When InZrSc2 (space group P4/mmm) (ε_biax = +2% in the (001) plane, all other strains zero) is calculated with mBEEF, the theoretical band gap is 0.00 eV.
We ran BLYP on BiLaRb2Te4 (space group P2/m) and found that its volume is 43.8 Å³ per atom.